DFT results

compound; space group; functional; crystal density [g/cm³]; energy relative to competing phases [meV atom⁻¹]; crystal binding energy relative to isolated atoms [eV atom⁻¹]
monoclinic ScAsO₃; P2₁/m, no. 11; DFT (r2SCAN); 3.42; 56; 5.59